First-principles data

| Formula | System | Method | H-Cl distance (forming bond) [Å] | H-Cl Mayer bond order (forming bond) |
|---|---|---|---|---|
| gas-phase protonolysis TS for MoOCl4 + N2H4 → MoO(NH2NH)Cl3 + HCl | via the spin-singlet route | ωB97X-D3(BJ) | 1.49 | 0.60 |